Computed values

At the HSE06 on r²SCAN+rVV10 geometries level, layered hexagonal phase of AlN containing calcium at 25% and zirconium at 25% of the cation sites, constrained to stay flat (stress-free, one quasi-random Al24Ca12Zr12N48 cell) (remark: not checked against measurements) shows a VBM position with the wurtzite VBM as zero, anion-aligned of 0.31 eV and a CBM relative to wurtzite CBM (aligned at the anions) of -0.38 eV.

At the r²SCAN level, wurtzite AlN with Zn on 16.7% of the cation sites and Zr on 16.7% of the cation sites (stress-free, one quasi-random Al32Zn8Zr8N48 cell, single domain) (remark: not checked against measurements) shows a piezoelectric tensor component e33 of 2.01 C m⁻², a piezoelectric tensor component e31 of -0.65 C m⁻², a piezoelectric tensor component e15 of -0.30 C m⁻² and a substrate-clamped piezoelectric coefficient (e31,f) of -1.56 C m⁻².

According to HSE06 on r²SCAN geometries, an O atom (bonded to 4 In; 3.15 Å from the defect) at an O vacancy holding one H (charge -1; as H on metal; the missing O was bonded to 4 In; nearest metals In at 1.8 Å, In at 2.0 Å, In at 2.6 Å, In at 2.8 Å and In at 3.4 Å) in amorphous indium gallium zinc oxide with an atomic ratio of In:Ga:Zn = 4:1:1 (remark: such values missed their lab check; a learned potential made the glass; it may ionize in a larger cell; metals trap two of the electrons, and in HSE06 such forms are almost never as stable as charge +1) has a ¹⁷O C_Q of 2.50 MHz.

According to rev-vdW-DF2//r²SCAN+rVV10, the reaction acetone → C3H6O(CH3)* (in which the surface's Si-C bond parts, with what it took from the surface in brackets) on methylated amorphous SiO2 (a model of SiOCH), with 2.8 Si-CH3 and 1.4 OH per nm² (1.45 nm² cell) (remark: not checked against measurements; one patch of a glass that a learned potential made; the slab may have a lower form) has a ΔE_rxn (separated reactants → adsorbed products) of -1.38 eV.

At the r²SCAN level, an O atom (bonded to 3 In and 1 Ga; 3.75 Å from the defect) at interstitial H (charge -1; as a hydroxyl; nearest metals Ga at 2.4 Å, In at 2.6 Å, Ga at 2.9 Å, Ga at 3.0 Å and Ga at 3.1 Å) in amorphous In-Ga oxide (In:Ga = 1:1) (remark: not checked against measurements; a learned potential made the glass; metals trap two of the electrons, and in HSE06 such forms are almost never as stable as charge +1; includes a lasting rearrangement of the glass; without the cell's charged background, about 0.2 eV higher per unit of positive charge; with the core hole its sign may differ) shows an initial-state contribution to the O 1s binding energy shift from the average over O atoms in the defect-free film of 0.04 eV and an initial-state contribution to the O 1s binding energy shift, referenced to the same atom with no defect present of -0.15 eV.

According to optB88-vdW//r²SCAN+rVV10, a full inhibitor layer of benzaldehyde (bound by benzaldehyde → C7H5O* + ½ H2) on bare (110) face of tungsten (1.48 nm² cell, 2.0 molecules per nm²) (remark: r2SCAN+rVV10 missed its lab check on layers' densities and losses) has an average reaction energy per molecule of -3.24 eV and a reaction energy for reinstating the most weakly bound molecule in the layer of -3.21 eV.

At the HSE level, wz-AlN:B,Gd with 4.17% B and 4.17% Gd as percentages of all cation sites (stress-free, one quasi-random Al44B2Gd2N48 cell) (remark: this method missed its lab check; 4f levels left out) shows a calculated energy band gap (counting any defect levels) of 5.30 eV.

At the r²SCAN+rVV10 level, a proton bound to O at the 180° domain wall on (100) in tetragonal BaTiO3 (with a and b clamped to SrTiO3, charge +1, defect at (0.5, 0, 0.5) of the non-polar parent's cell, one defect per 65 Å² of wall) (remark: not checked against measurements; uncorrected for its images' field, which can attract the wall) shows a binding energy of the defect to the domain wall, positive for attraction of 0.010 eV and a magnitude of the energy change of the defect from one domain to the other of 0.000 eV.

At the HSE06-D3(BJ)//r²SCAN+rVV10 with a ωB97M-V cluster correction level, the etch step Cl2(g) → Cl (on the site's neighbour Ge and the site's own Ge) + Cl (on the site's own Ge), with the surface's Ge-Ge parted (the first reaction of Cl2 near the Ge-Si back bond of (*Ge)(*Si)GeCl2; once the site has reacted with 1 Cl2) on Si0.5Ge0.5(100)-(2×1), with one Cl on each dimer atom (at a site with one Ge that starts bonded to Cl at 2.18, Cl at 2.27, Si at 2.44 and Ge at 2.52 Å, 1.22 nm² cell) (remark: not checked against measurements; includes the strain of a crowded layer; one random arrangement of the alloy) shows an adsorption energy of the pre-reaction complex (negative if exothermic) of -0.17 eV and a reaction energy ΔEr (product relative to isolated reactants) of -1.85 eV.

At the HSE06-D3(BJ) on r²SCAN+rVV10 geometries level, one H2 molecule on free-standing pristine monolayer InSe (at the transition state for passing through) shows a calculated E_gap(Γ) for a sheet supercell of 64 atoms of 2.41 eV.

According to HISS, a Si dangling bond (backed by three O) near the interface of SiO2 on Si(001) (model 2) (2.6 Å into the amorphous SiO2 from interface 1, total charge 0, reaction: Si• + H2 → Si-H + H) (remark: one path at one site in one model; the reactants have a lower arrangement; the same calculation in HSE06 missed its lab check) has an activation barrier in the forward direction of 0.46 eV.

According to HSE, H interstitial near the amorphous Al2O3/amorphous InGaZnO4 interface (0.4 Å into the amorphous InGaZnO4 from interface 2, bonded to 1 O at charge +1, bonded to 1 In at charge -1) (remark: one site in one model; one charge is only metastable; the glass itself may hold the carrier; its depth differs with its charge; this method missed its lab check; includes rebonding) has a configuration-coordinate difference ΔQ between the +1 and -1 charge states of 20.9 amu^½ Å.

At the HSE06 on r²SCAN geometries level, an O atom (neighbours Ga at 1.84 Å (which has 4 O), Ga at 1.87 Å (4 O), Ga at 2.22 Å (5 O); 2.76 Å from the defect) at an O vacancy holding one H (charge 0; as H on metal; the missing O was bonded to 3 Ga; nearest metals Ga at 1.8 Å, Ga at 2.0 Å, Ga at 2.1 Å, Ga at 3.2 Å and Ga at 3.4 Å) in amorphous Ga2O3 (remark: a learned potential made the glass; this form is never the stable one in HSE06) shows an integrated s spin density within the atom's PAW sphere of 0.004 electrons and a p contribution to the atom's net spin in its projector augmented-wave (PAW) sphere of 0.027 electrons.

According to HSE, polar orthorhombic (Pca21) HfO2 with Zr on 50% of the cation sites (stress-free, one quasi-random Hf16Zr16O64 cell) has an a lattice parameter of 5.256 Å, a unit-cell edge b of 5.046 Å and a cell length c of 5.072 Å.

At the HSE level, an interstitial F atom next to substitutional F on the C site in 4H-SiC (in its lowest form at each charge) (remark: not checked against measurements) shows a charge-state +2 relaxation volume, Fermi level pinned to the valence band edge of 10.2 Å³, a defect relaxation volume in charge state +2 at EF = E_CBM of 10.9 Å³, a linear strain dependence of the formation energy under in-plane biaxial tension on (001), defect charge +2, Fermi level pinned at the valence band edge of -352 meV/%, a lowest slope of formation energy vs. tensile strain among defect orientations, uniaxial stress along [100], charge +2, Fermi level at the valence band maximum of -183 meV/% and an upper limit over orientations of the formation energy vs. tensile strain slope, uniaxial stress along [100], charge +2, Fermi energy at the valence band edge of -51 meV/%.

According to HSE06 on r²SCAN geometries, a Zn atom (bonded to 4 O; 3.30 Å from the defect) at an O vacancy holding one H (charge -1; as H on metal; the missing O was bonded to 2 In and 1 Ga; nearest metals Ga at 1.9 Å, In at 2.0 Å, In at 2.2 Å, Zn at 3.3 Å and Zn at 3.4 Å) in InGaZnO4 in a low-density amorphous state at 4.75 g/cm³ (remark: such values missed their lab check; a learned potential made the glass; the structure isn't a minimum in HSE06; metals trap two of the electrons, and in HSE06 such forms are almost never as stable as charge +1) has a ⁶⁷Zn quadrupolar coupling constant C_Q of 40.9 MHz.